Calculated properties

Calculations on B2H6 adsorbed on Si0.5Ge0.5(100)-(2×1) with the dangling bond of each dimer atom saturated by one H (surface cell area 1.22 nm²) with transition-state theory on HSE06-D3(BJ)//r²SCAN+rVV10 (remark: not checked against measurements; one random arrangement of the alloy) yield a log10 of the first-order rate constant for molecular desorption in s⁻¹ at 150 °C of 12.3, a log10 of the first-order rate constant for molecular desorption in s⁻¹ at 250 °C of 12.7, a log10 of the first-order rate constant for molecular desorption in s⁻¹ at 350 °C of 12.9 and a log10 of the first-order rate constant for molecular desorption in s⁻¹ at 450 °C of 13.1.

Calculations on tricarbonyl(trimethylenemethane)ruthenium adsorbed on a full inhibitor layer of pinacolborane (bound by HBpin → HBpin*; 2.2 per nm²) on clean (100) surface of TiN (surface cell area 1.78 nm²) with transition-state theory on optB88-vdW//r²SCAN+rVV10 (remark: not checked against measurements; with estimated vibrations) yield a log10 of the first-order rate constant for molecular desorption in s⁻¹ at 150 °C of 12.7.

With transition-state theory on optB88-vdW//r²SCAN+rVV10, we obtain for H2 adsorbed on a full inhibitor layer of HCOOH (bound by HCOOH → CHO2* + ½ H2; 7.4 per nm²) on W (110), bare (surface cell area 1.48 nm²) (remark: r2SCAN+rVV10 missed its lab check on layers' densities and losses) a log10 of the first-order rate constant for molecular desorption in s⁻¹ at 250 °C of 13.0, a log10 of the first-order rate constant for molecular desorption in s⁻¹ at 350 °C of 13.0 and a log10 of the first-order rate constant for molecular desorption in s⁻¹ at 450 °C of 13.0.

Calculations on MoO2Cl2 adsorbed on a full inhibitor layer of butylsilane (bound by SiH3(nBu) + H* → SiC4H11* + H2; 2.7 per nm²), less one molecule per cell, on a-Al2O3 slab with 7.2 surface OH per nm² (surface cell area 1.11 nm²) with transition-state theory on rev-vdW-DF2//r²SCAN+rVV10 (remark: not checked against measurements; one patch of a glass that a learned potential made; the slab has a lower form; with estimated vibrations) yield a log10 of the first-order rate constant for molecular desorption in s⁻¹ at 250 °C of 12.6.

With transition-state theory on optB88-vdW//r²SCAN+rVV10, we obtain for tetrakis(dimethylamido)hafnium adsorbed on a full inhibitor layer of (dimethylamino)trimethylsilane (bound by SiMe3(NMe2) + H* → SiC3H9* + C2H7N; 3.1 per nm²), less one molecule per cell, on hydroxylated monoclinic HfO2(-111) slab with a terminal OH density of 2.3 nm⁻² and a bridging OH density of 2.3 nm⁻² (surface cell area 1.31 nm²) (remark: not checked against measurements; the reference layer relaxed to a lower form; with estimated vibrations) a log10 of the first-order rate constant for molecular desorption in s⁻¹ at 150 °C of 9.1, a log10 of the first-order rate constant for molecular desorption in s⁻¹ at 250 °C of 11.0 and a log10 of the first-order rate constant for molecular desorption in s⁻¹ at 350 °C of 12.3.

Calculations on tricarbonyl(trimethylenemethane)ruthenium adsorbed on a full inhibitor layer of butylphosphonic acid (bound by BuPO3H2 + OH* → PC4H10O3* + H2O; 3.4 per nm²) on amorphous MoO3 with 4.1 OH per nm² (a model of molybdenum's native oxide) (1.46 nm² cell) with transition-state theory on HSE06-D3(BJ)//r²SCAN+rVV10 (remark: not checked against measurements; one patch of a glass that a learned potential made; with estimated vibrations) yield a log10 of the first-order rate constant for molecular desorption in s⁻¹ at 150 °C of 12.7.

Calculations on bis(cyclopentadienyl)dimethylhafnium adsorbed on a full inhibitor layer of aniline (bound by aniline → C6H6N* + ½ H2; 5.4 per nm²) on Cu (111), bare (surface cell area 1.48 nm²) with transition-state theory on optB88-vdW//r²SCAN+rVV10 (remark: not checked against measurements; with estimated vibrations) yield a log10 of the first-order rate constant for molecular desorption in s⁻¹ at 150 °C of 11.4 and a log10 of the first-order rate constant for molecular desorption in s⁻¹ at 250 °C of 12.6.

Calculations on HfCl4 adsorbed on a full inhibitor layer of aniline (bound by aniline → C6H6N* + ½ H2; 4.0 per nm²) on (0001) face of ruthenium with atomic oxygen adsorbed in one of every four hcp hollows (2×2 periodicity) (surface cell area 1.76 nm²) with transition-state theory on optB88-vdW//r²SCAN+rVV10 (remark: not checked against measurements; with estimated vibrations) yield a log10 of the first-order rate constant for molecular desorption in s⁻¹ at 150 °C of 11.8 and a log10 of the first-order rate constant for molecular desorption in s⁻¹ at 250 °C of 12.8.